| formula | symmetry | system | theory | calculated band gap [eV] |
|---|---|---|---|---|
| TiMo<sub>6</sub> | #69 | - | DFT (PBEsol) | 0.0 |
| KRh2P2 | I4/mmm | (101) surface, 7.4 Å film | HSE06 hybrid DFT | 0.0 |
| KCl<sub>2</sub> | #12 | (010)-oriented surface, 8.6 Å film | HSE06 hybrid DFT | 3.6 |
| NiCu<sub>2</sub>Sn<sub>4</sub> | #12 | (001)-oriented surface, 5.1 Å film | HSE06 hybrid DFT | 0.0 |
| Ca<sub>2</sub>SnSe<sub>4</sub> | #55 | (010)-oriented surface, 5.8 Å film | r2SCAN+SOC | 1.3 |
| AuHgS | #12 | - | GW (G0W0 from r2SCAN) | 1.3 |
| ZrTi2Pt3Si3 | P3m1 | (11-20) surface, 4.2 Å film | r2SCAN meta-GGA | 0.0 |
| RhCo<sub>5</sub>Ni<sub>2</sub> | #59 | (100)-oriented surface, 8.1 Å film | r2SCAN meta-GGA | 0.0 |
| Ba<sub>2</sub>Zn<sub>2</sub>SiSn | #187 | (11-20)-oriented surface, 4.5 Å film | HISS | 0.9 |
| MgCdO2 | Pmmn | (100) surface, 9.4 Å film | rVV10 | 0.2 |
| MgSc<sub>3</sub>Ru<sub>2</sub>Ir<sub>2</sub>Zn<sub>4</sub> | #8 | - | SOGGA | 0.0 |
| MgMnRhPt | #216 | (110)-oriented surface, 8.6 Å film | TASK | 0.0 |
| IrRh<sub>3</sub>Cu<sub>3</sub> | #176 | (0001)-oriented surface, 10.8 Å film | r2SCAN meta-GGA | 0.0 |
| AuAgIn | #107 | - | HSE06 hybrid DFT | 0.0 |
| MoCo<sub>3</sub>Ni<sub>4</sub> | #139 | (100)-oriented surface, 3.5 Å film | HSE06 hybrid DFT | 0.0 |
| RbCl2F | P4/mmm | - | DFT (PBEsol) | 2.2 |